Simulation summary

| Formula | Space group | Theory | Remark | Electron band mass [m_e] |
|---|---|---|---|---|
| tetragonal Ca$_4$AsTe$_2$Cl | I4/mmm | mTASK | doubtful | 0.39 |
| trigonal Na$_6$OTe$_2$ | P-3m1 | mBJ | - | 0.33 |
| orthorhombic MgHg$_2$Pb$_2$S$_5$ | Imm2 | DFT-PBEsol | - | 0.34 |
| orthorhombic Li$_4$AuNI$_2$ | Immm | MS0 | - | 0.23 |
| rhombohedral CaIn$_2$PbCl$_6$ | R3 | HLE17 | - | 2.19 |
| K2Ba2GaBO6 | Cm | DFT-PBEsol | - | 0.57 |
| orthorhombic ordered K$_{0.75}$Rb$_{0.25}$ClF | Amm2 | DFT-PBEsol | - | 1.41 |
| tetragonal CdZn$_2$SSe$_2$ | I-4m2 | DFT (r2SCAN) | - | 0.13 |
| trigonal MgZn$_5$S$_4$Se$_2$ | P3m1 | DFT-PBEsol | - | 0.16 |
| monoclinic ordered Na$_3$InAs$_{1.5}$P$_{0.5}$ | Cm | DFT (LDA) | - | 0.07 |
| Li2SrSnTeSe3 | Cm | DFT (r2SCAN) | - | 0.45 |
| tetragonal CuIn$_4$AlSe$_8$ | P-42m | PBEsol+D3(BJ) | doubtful: the gap is so narrow that the bands may be inverted | 0.09 |
| Li2TeO3 | P321 | TASK | - | 1.56 |
| rhombohedral Li$_2$MgC$_2$O$_6$ | R-3m | DFT-PBEsol | - | 0.94 |
| monoclinic In$_4$BAsP$_2$Sb$_2$ | Cm | DFT (r2SCAN) | doubtful: the gap is so narrow that the bands may be inverted | 0.04 |
| tetragonal CaAl$_2$Se$_4$ | I422 | DFT (r2SCAN) | - | 0.42 |
| tetragonal GeTiN$_2$O | I4mm | TASK | - | 0.29 |
| triclinic Y$_4$Sc$_2$WO$_{12}$ | P1 | vdW-DF2 | doubtful | 4.22 |
| monoclinic gadolinium orthogallate | C2/m | hybrid DFT (HSE06) | - | 0.38 |
| Ga5AlP4As2 | P3m1 | DFT-PBEsol | - | 0.22 |
| rhombohedral CaLa$_2$SnO$_6$ | R3 | DFT (r2SCAN) | - | 0.70 |
| cubic ordered Mg$_{1.25}$Cd$_{0.75}$C | P-43m | HISS | - | 0.13 |
| monoclinic ordered LiAlS$_{0.5}$Se$_{1.5}$ | C2 | DFT-PBEsol | - | 0.41 |
| trigonal Zr$_2$Sn$_2$PtS$_{10}$ | P-3m1 | r²SCAN+D3(BJ) | - | 0.68 |
| InAl3P2Sb2 | R3m | optB88-vdW | - | 0.09 |
| tetragonal LaSc$_2$O$_4$I | P4/mmm | DFT (LDA) | doubtful: the cell isn't fully relaxed | 0.72 |
| trigonal Mg$_2$SeBr$_2$ | P-3m1 | rev-vdW-DF2 | - | 0.41 |
| rhombohedral NiGeF$_6$ | R-3 | DFT-PBEsol | - | 3.68 |
| hexagonal GdSH | P6$_3$/mmc | MVS | - | 0.49 |
| Cs2K2Na3LiTe4 | Fmm2 | DFT-PBEsol | - | 0.23 |
| Cd6ZnS7 | R3m | DFT-PBEsol | - | 0.12 |
| hexagonal ordered LaCl$_{1.5}$I$_{1.5}$ | P-6 | DFT-PBEsol | doubtful | 1.73 |